Computed values

CO2 on Al/Rh-terminated RhAl(110) by r2SCAN+rVV10//rev-vdW-DF2 (remark: the same calculation in rev-vdW-DF2 missed its lab check on binding energies) → harmonic-oscillator adsorption free energy at 10 Pa, 200 °C 0.62 eV, harmonic-oscillator adsorption free energy at 10 Pa, 300 °C 0.87 eV, harmonic-oscillator adsorption free energy at 10 Pa, 400 °C 1.11 eV
Al(C2H5)F2 adsorbed on Al/Ni-terminated NiAl(110) by r2SCAN+rVV10//rev-vdW-DF2 (remark: the same calculation in rev-vdW-DF2 missed its lab check on binding energies) → harmonic-oscillator adsorption free energy at 10 Pa, 200 °C -0.75 eV, harmonic-oscillator adsorption free energy at 10 Pa, 300 °C -0.47 eV, harmonic-oscillator adsorption free energy at 10 Pa, 400 °C -0.19 eV
SiBr4 adspecies on the Si termination of NbSi2(10-12) by rev-vdW-DF2 (remark: this method missed its lab check on binding energies) → harmonic-oscillator adsorption free energy at 10 Pa, 200 °C 0.77 eV, harmonic-oscillator adsorption free energy at 10 Pa, 300 °C 1.02 eV, harmonic-oscillator adsorption free energy at 10 Pa, 400 °C 1.27 eV
adsorbed N2 on ε-TaN(10-11) (N termination) by RPBE//rev-vdW-DF2 (remark: the same calculation in rev-vdW-DF2 missed its lab check on binding energies) → harmonic-oscillator adsorption free energy at 10 Pa, 200 °C 0.28 eV, harmonic-oscillator adsorption free energy at 10 Pa, 300 °C 0.53 eV, harmonic-oscillator adsorption free energy at 10 Pa, 400 °C 0.78 eV
HCHO adsorbed on Ru(10-11) by optB88-vdW//rev-vdW-DF2 (remark: the same calculation in rev-vdW-DF2 missed its lab check on binding energies) → harmonic-oscillator adsorption free energy at 10 Pa, 200 °C -0.57 eV, harmonic-oscillator adsorption free energy at 10 Pa, 300 °C -0.30 eV, harmonic-oscillator adsorption free energy at 10 Pa, 400 °C -0.04 eV
cyclo-CH2CH2CH2CH2CH2CH2CH2CH2 adsorbed on Cu(111) by r2SCAN+rVV10//rev-vdW-DF2 (remark: the same calculation in rev-vdW-DF2 missed its lab check on binding energies) → harmonic-oscillator adsorption free energy at 10 Pa, 200 °C 0.40 eV, harmonic-oscillator adsorption free energy at 10 Pa, 300 °C 0.64 eV, harmonic-oscillator adsorption free energy at 10 Pa, 400 °C 0.88 eV
cyclo-C(CH3)CH2CH2CH2CH adsorbed on Ir(211) by r2SCAN+rVV10//rev-vdW-DF2 (remark: the same calculation in rev-vdW-DF2 missed its lab check on binding energies) → harmonic-oscillator adsorption free energy at 10 Pa, 200 °C -1.30 eV, harmonic-oscillator adsorption free energy at 10 Pa, 300 °C -1.02 eV, harmonic-oscillator adsorption free energy at 10 Pa, 400 °C -0.74 eV
SiO adsorbed on W(110) by r2SCAN+rVV10//rev-vdW-DF2 (remark: the same calculation in rev-vdW-DF2 missed its lab check on binding energies) → harmonic-oscillator adsorption free energy at 10 Pa, 200 °C -2.70 eV, harmonic-oscillator adsorption free energy at 10 Pa, 300 °C -2.45 eV, harmonic-oscillator adsorption free energy at 10 Pa, 400 °C -2.21 eV
Al(CH3)3 adsorbed on Mo(321) by optB88-vdW//rev-vdW-DF2 (remark: the same calculation in rev-vdW-DF2 missed its lab check on binding energies; some starts fell apart, so it may be short-lived) → harmonic-oscillator adsorption free energy at 10 Pa, 200 °C -1.00 eV, harmonic-oscillator adsorption free energy at 10 Pa, 300 °C -0.72 eV, harmonic-oscillator adsorption free energy at 10 Pa, 400 °C -0.44 eV
HF/β-Mo2N(001) (mixed Mo/N termination) by r2SCAN+rVV10//rev-vdW-DF2 (remark: the same calculation in rev-vdW-DF2 missed its lab check on binding energies) → harmonic-oscillator adsorption free energy at 10 Pa, 200 °C 0.39 eV, harmonic-oscillator adsorption free energy at 10 Pa, 300 °C 0.60 eV, harmonic-oscillator adsorption free energy at 10 Pa, 400 °C 0.80 eV
Ti(C6H6)2/C49-TiSi2(021) (Si-terminated, a < c < b) by rev-vdW-DF2 (remark: this method missed its lab check on binding energies) → harmonic-oscillator adsorption free energy at 10 Pa, 200 °C 0.44 eV, harmonic-oscillator adsorption free energy at 10 Pa, 300 °C 0.69 eV, harmonic-oscillator adsorption free energy at 10 Pa, 400 °C 0.95 eV
MoCl3 surface species on an MoSi2(112) slab (tetragonal, Si-terminated) by optB88-vdW//rev-vdW-DF2 (remark: the same calculation in rev-vdW-DF2 missed its lab check on binding energies; some starts fell apart, so it may be short-lived) → harmonic-oscillator adsorption free energy at 10 Pa, 200 °C -3.25 eV, harmonic-oscillator adsorption free energy at 10 Pa, 300 °C -2.96 eV, harmonic-oscillator adsorption free energy at 10 Pa, 400 °C -2.68 eV
C2H2 on Si-terminated HfSi(210) (b < c < a setting) by rev-vdW-DF2 (remark: this method missed its lab check on binding energies) → harmonic-oscillator adsorption free energy at 10 Pa, 200 °C -1.15 eV, harmonic-oscillator adsorption free energy at 10 Pa, 300 °C -0.89 eV, harmonic-oscillator adsorption free energy at 10 Pa, 400 °C -0.63 eV
MoOI adspecies on the Si termination of Mo3Si(110) by RPBE//rev-vdW-DF2 (remark: the same calculation in rev-vdW-DF2 missed its lab check on binding energies) → harmonic-oscillator adsorption free energy at 10 Pa, 200 °C -2.49 eV, harmonic-oscillator adsorption free energy at 10 Pa, 300 °C -2.19 eV, harmonic-oscillator adsorption free energy at 10 Pa, 400 °C -1.90 eV
CH3Cl adspecies on the Si termination of CoSi2(111) by rev-vdW-DF2 (remark: this method missed its lab check on binding energies) → harmonic-oscillator adsorption free energy at 10 Pa, 200 °C 0.72 eV, harmonic-oscillator adsorption free energy at 10 Pa, 300 °C 0.91 eV, harmonic-oscillator adsorption free energy at 10 Pa, 400 °C 1.10 eV
AlCl3 on Al/Ir-terminated IrAl(110) by rev-vdW-DF2 (remark: this method missed its lab check on binding energies) → harmonic-oscillator adsorption free energy at 10 Pa, 200 °C -0.80 eV, harmonic-oscillator adsorption free energy at 10 Pa, 300 °C -0.55 eV, harmonic-oscillator adsorption free energy at 10 Pa, 400 °C -0.30 eV